Q: What does SevenNet-l3i5 (machine-learned potential) give for CdInSbSe in No. 160?
A: The modulus of rigidity (Hill average) is 12.86 GPa, the isotropic Young's modulus in the Voigt–Reuss–Hill (VRH) scheme is 34.91 GPa, the second-order elastic constant C11 is 59.64 GPa, the second-order elastic constant C12 is 32.76 GPa, the second-order elastic constant C13 is 29.25 GPa and the second-order elastic constant C33 is 64.63 GPa.

Task: estimate the PET-OMat-S (machine-learned potential) result for Cd3SSnTe3 in No. 156.
Answer: modulus of rigidity (Hill average) 10.26 GPa, isotropic Young's modulus in the Voigt–Reuss–Hill (VRH) scheme 27.64 GPa, second-order elastic constant C11 51.79 GPa, second-order elastic constant C12 35.31 GPa, second-order elastic constant C13 16.44 GPa and second-order elastic constant C33 39.53 GPa

Q: What does PET-MAD-S 1.6 (machine-learned potential) give for ordered Mg0.4Hg0.6Te in No. 119?
A: The modulus of rigidity (Hill average) is 10.41 GPa, the isotropic Young's modulus in the Voigt–Reuss–Hill (VRH) scheme is 28.60 GPa, the second-order elastic constant C11 is 55.90 GPa, the second-order elastic constant C12 is 22.71 GPa, the second-order elastic constant C13 is 34.67 GPa and the second-order elastic constant C33 is 45.02 GPa.

Task: estimate the Stillinger-Weber (force field) result for Cd2HgS2Te in No. 44.
Answer: modulus of rigidity (Hill average) 27.39 GPa, isotropic Young's modulus in the Voigt–Reuss–Hill (VRH) scheme 70.42 GPa, Poisson's ratio (Hill) 0.285, longitudinal sound velocity v_l (polycrystalline) 3.835 km/s, transverse wave speed c_T in a polycrystalline solid 2.102 km/s and Debye temperature from elastic wave velocities 231.0 K

Q: What does SevenNet-l3i5 (machine-learned potential) give for O6PbRuSr2 in No. 123?
A: The modulus of rigidity (Hill average) is 55.75 GPa, the isotropic Young's modulus in the Voigt–Reuss–Hill (VRH) scheme is 145.2 GPa, the second-order elastic constant C11 is 248.0 GPa, the second-order elastic constant C12 is 69.64 GPa, the second-order elastic constant C13 is 62.59 GPa and the second-order elastic constant C33 is 219.0 GPa.

Task: estimate the MACE-MPA-0 (machine-learned potential) result for WTeO6 in P3.
Answer: modulus of rigidity (Hill average) 89.73 GPa, isotropic Young's modulus in the Voigt–Reuss–Hill (VRH) scheme 192.4 GPa, highest Γ-point phonon frequency of the simulation cell 937.4 cm⁻¹, ΔE relative to the R-3 configuration -5.029 meV atom⁻¹, Poisson's ratio (Hill) 0.072 and longitudinal sound velocity v_l (polycrystalline) 5.412 km/s

Q: What does PET-OMat-S (machine-learned potential) give for Ni2Si3Ti in No. 139?
A: The modulus of rigidity (Hill average) is 76.32 GPa, the isotropic Young's modulus in the Voigt–Reuss–Hill (VRH) scheme is 196.1 GPa, the second-order elastic constant C11 is 246.5 GPa, the second-order elastic constant C12 is 60.70 GPa, the second-order elastic constant C13 is 121.6 GPa and the second-order elastic constant C33 is 294.7 GPa.

In experiments on Ar (solid, Fm-3m), the shear modulus is 1 GPa (76.8 K, Hill average of single-crystal elastic constants), the Young's modulus is 3.5 GPa (0 K) and the Poisson's ratio is 0.25 (0 K, sonic).
Q: What does r2SCAN+D3(BJ) give for hcp Ar?
A: The modulus of rigidity (Hill average) is 1.91 GPa, the isotropic Young's modulus in the Voigt–Reuss–Hill (VRH) scheme is 4.77 GPa, the ΔE vs. FCC is 0.00 meV atom⁻¹ and the Poisson's ratio (Hill) is 0.248.

Task: estimate the EAM (force field) result for CoPdTi6 in No. 139.
Answer: modulus of rigidity (Hill average) 29.33 GPa, isotropic Young's modulus in the Voigt–Reuss–Hill (VRH) scheme 81.69 GPa, second-order elastic constant C11 201.0 GPa, second-order elastic constant C12 53.11 GPa, second-order elastic constant C13 125.1 GPa and second-order elastic constant C33 133.4 GPa

Q: What does PBEsol give for BeNa2P2Pb in No. 156?
A: The modulus of rigidity (Hill average) is 18.23 GPa, the isotropic Young's modulus in the Voigt–Reuss–Hill (VRH) scheme is 47.21 GPa, the second-order elastic constant C11 is 111.0 GPa, the second-order elastic constant C12 is 25.91 GPa and the second-order elastic constant C13 is 12.41 GPa.

Q: What does r2SCAN give for O4TaV in No. 13?
A: The modulus of rigidity (Hill average) is 85.39 GPa, the isotropic Young's modulus in the Voigt–Reuss–Hill (VRH) scheme is 226.9 GPa, the maximum local spin moment is 1.635 μ_B, the Poisson's ratio (Hill) is 0.329, the longitudinal sound velocity v_l (polycrystalline) is 6.674 km/s and the transverse wave speed c_T in a polycrystalline solid is 3.370 km/s.

Q: What does PET-OMat-S (machine-learned potential) give for AlCu2Ni2Ti3 in No. 25?
A: The modulus of rigidity (Hill average) is 57.52 GPa, the isotropic Young's modulus in the Voigt–Reuss–Hill (VRH) scheme is 151.3 GPa, the Poisson's ratio (Hill) is 0.315, the longitudinal sound velocity v_l (polycrystalline) is 5.816 km/s, the transverse wave speed c_T in a polycrystalline solid is 3.022 km/s and the Debye temperature from elastic wave velocities is 421.0 K.

Task: estimate the PET-OMat-S (machine-learned potential) result for AgAu4La in No. 216.
Answer: modulus of rigidity (Hill average) 19.32 GPa, isotropic Young's modulus in the Voigt–Reuss–Hill (VRH) scheme 54.45 GPa, second-order elastic constant C11 126.0 GPa, second-order elastic constant C12 86.74 GPa, second-order elastic constant C44 19.13 GPa and Poisson's ratio (Hill) 0.409

Task: estimate the PET-OMat-S (machine-learned potential) result for Mg2Pt2Si3 in No. 12.
Answer: modulus of rigidity (Hill average) 38.89 GPa, isotropic Young's modulus in the Voigt–Reuss–Hill (VRH) scheme 105.1 GPa, Poisson's ratio (Hill) 0.351, longitudinal sound velocity v_l (polycrystalline) 4.706 km/s, transverse wave speed c_T in a polycrystalline solid 2.254 km/s and Debye temperature from elastic wave velocities 298.2 K

Task: estimate the r2SCAN result for Fe2PtAlC in P4/mmm (remark: doubtful).
Answer: modulus of rigidity (Hill average) 48.54 GPa, isotropic Young's modulus in the Voigt–Reuss–Hill (VRH) scheme 133.9 GPa, second-order elastic constant C11 259.2 GPa, second-order elastic constant C12 197.9 GPa, second-order elastic constant C13 101.6 GPa and second-order elastic constant C33 351.0 GPa

Task: estimate the SevenNet-0 (machine-learned potential) result for Sc4Ir3 in R-3m.
Answer: modulus of rigidity (Hill average) 28.65 GPa, isotropic Young's modulus in the Voigt–Reuss–Hill (VRH) scheme 79.61 GPa, second-order elastic constant C11 160.5 GPa, second-order elastic constant C12 105.4 GPa, second-order elastic constant C13 100.2 GPa and second-order elastic constant C33 148.4 GPa